DFT results

Formula; Space group; Case; Theory; Remark; Result
trigonal GaB2NSb2; P3m1; -; DFT-HSE06; -; lowest optical phonon at the zone centre (negative if imaginary) 74.92 cm⁻¹
orthorhombic AlSn5Co6; Cmmm; -; MACE-MPA-0 (machine-learned potential); -; lowest optical phonon at the zone centre (negative if imaginary) 60.67 cm⁻¹
Ag3VS3Te; R3m; -; DFT-PBEsol; -; lowest optical phonon at the zone centre (negative if imaginary) 41.97 cm⁻¹
α-NbO2; I41/a; +0.5% biaxial strain in the (001) plane; DFT-PBEsol; -; lowest optical phonon at the zone centre (negative if imaginary) 68.83 cm⁻¹
orthorhombic NbLa3O7; Pnma; +1.2% biaxial strain in the (100) plane; DFT-r2SCAN; -; "lowest optical phonon at the zone centre (negative if imaginary) 45.18 cm⁻¹; mean electronic relative permittivity 4.554; long-wavelength refractive index (mean over directions) 2.134"
Cl; Cmce; at 6 GPa; DFT (LDA); -; lowest optical phonon at the zone centre (negative if imaginary) 54.95 cm⁻¹
orthorhombic AgCoVNb5; Pmm2; -; DFT-PBEsol; -; lowest optical phonon at the zone centre (negative if imaginary) 103.2 cm⁻¹
tetragonal In3LiAs2S2; P-4m2; -; BEEF-vdW; doubtful: the result may have an error that comes from the set-up or the analysis; lowest optical phonon at the zone centre (negative if imaginary) -107.8 cm⁻¹
trigonal CsGeBiBr6; P312; -; DFT-HSE06; -; lowest optical phonon at the zone centre (negative if imaginary) -40.47 cm⁻¹
tetragonal calcium titanate; I4/mcm; +1.5% uniaxial strain along [110], other dimensions held; DFT-PBEsol; -; lowest optical phonon at the zone centre (negative if imaginary) -131.4 cm⁻¹
MgZrCu; P4/nmm; -; PET-OMat-S (machine-learned potential); -; lowest optical phonon at the zone centre (negative if imaginary) 91.42 cm⁻¹
tetragonal Ba2FeNbO6 (barium iron niobate); P4/mmm; started as P4/mmm; MACE-MPA-0 (machine-learned potential); -; lowest optical phonon at the zone centre (negative if imaginary) -112.8 cm⁻¹
monoclinic Al2Ga4N5Sb; Cm; -; PET-OMAD-S (machine-learned potential); doubtful: it relaxed to a cell whose proportions differ from the given one's by over 8%; lowest optical phonon at the zone centre (negative if imaginary) 63.97 cm⁻¹
PuAl2; Fd-3m; -; DFT-r2SCAN; "not the ground state; doubtful"; lowest optical phonon at the zone centre (negative if imaginary) 79.88 cm⁻¹
monoclinic C6H4BCl3N2Se; C2/m; at 6 GPa; rVV10; -; lowest optical phonon at the zone centre (negative if imaginary) 74.18 cm⁻¹
MgCu3; Pmmn; -; EAM (force field); doubtful: it relaxed to a cell whose proportions differ from the given one's by over 8%; lowest optical phonon at the zone centre (negative if imaginary) 33.18 cm⁻¹
hexagonal BiInAgNi3; P-6m2; -; DFT-HSE06; -; lowest optical phonon at the zone centre (negative if imaginary) -55.50 cm⁻¹
rhombohedral Y3Se4; R-3m; -; rVV10; -; lowest optical phonon at the zone centre (negative if imaginary) 43.53 cm⁻¹
tetragonal Cu3Mg2Ba; P4/mmm; -; DFT-PBEsol; -; lowest optical phonon at the zone centre (negative if imaginary) 56.83 cm⁻¹
tetragonal Co2NbTi3; P4/mmm; -; DFT-HSE06; -; lowest optical phonon at the zone centre (negative if imaginary) 103.2 cm⁻¹
rhombohedral Zn2Hg3Mg2Te7; R3m; -; SevenNet-0+D3(BJ) (machine-learned potential); -; lowest optical phonon at the zone centre (negative if imaginary) 12.65 cm⁻¹
bixbyite-type ferric oxide; -; -; DFT-r2SCAN; -; lowest optical phonon at the zone centre (negative if imaginary) 135.3 cm⁻¹
AuAg4; Immm; -; EAM (force field); -; lowest optical phonon at the zone centre (negative if imaginary) 51.95 cm⁻¹
tetragonal ordered BaMg2Zn0.5Cd0.5Ni; P4mm; -; PET-OMat-S (machine-learned potential); -; lowest optical phonon at the zone centre (negative if imaginary) 27.23 cm⁻¹
rhombohedral SnInSb; R3m; -; PET-OMAD-S (machine-learned potential); -; lowest optical phonon at the zone centre (negative if imaginary) 43.02 cm⁻¹
hexagonal GaNbZrC; P-6m2; -; PET-OMat-S (machine-learned potential); -; lowest optical phonon at the zone centre (negative if imaginary) 70.64 cm⁻¹
Mn2O3; R-3; -3% biaxial strain in the (0001) plane; SevenNet-l3i5 (machine-learned potential); doubtful; lowest optical phonon at the zone centre (negative if imaginary) 55.25 cm⁻¹
orthorhombic ordered MnAl2.5Ga0.5; Pbam; -; PET-OMat-S (machine-learned potential); not the ground state; lowest optical phonon at the zone centre (negative if imaginary) 87.55 cm⁻¹
monoclinic MgSrBa2Te4; P2/m; -; DFT-PBEsol; -; lowest optical phonon at the zone centre (negative if imaginary) 40.81 cm⁻¹
Co5Fe3; Cmmm; -; DFT-PBEsol; -; lowest optical phonon at the zone centre (negative if imaginary) 126.5 cm⁻¹
Pt3AgCd2; P4/mmm; -; DFT-PBEsol; -; "lowest optical phonon at the zone centre (negative if imaginary) 57.31 cm⁻¹; reflectance at 589 nm 57.02 %; refractive index at 589 nm 2.630; extinction coefficient at 589 nm 3.362; refractive index at 193 nm 1.431; extinction coefficient at 193 nm 1.664"
HfIr5Al4; P4/mmm; -; DFT-PBEsol; -; lowest optical phonon at the zone centre (negative if imaginary) 55.09 cm⁻¹